1. non-crystalline Ga-Zn oxide of metal composition Ga:Zn = 1:1, O atom (bonded to 2 Ga and 1 Zn; 2.89 Å from the defect) at interstitial H (charge -1; as H on metal; nearest metals Ga at 1.6 Å, Ga at 2.5 Å, Zn at 2.7 Å, Ga at 2.8 Å and Zn at 3.0 Å): r²SCAN (remark: such values missed their lab check; a learned potential made the glass; usually not the lowest form at this charge; includes a lasting rearrangement of the glass) quadrupole coupling C_Q of ¹⁷O 5.33 MHz, field-gradient asymmetry η 0.31
2. non-crystalline In-Ga oxide of metal composition In:Ga = 1:2, O atom (bonded to 1 In and 2 Ga at 1.85 to 2.15 Å), defect-free quenched configuration #5: r²SCAN (remark: such values missed their lab check; a learned potential made the glass) quadrupole coupling C_Q of ¹⁷O 5.57 MHz, field-gradient asymmetry η 0.76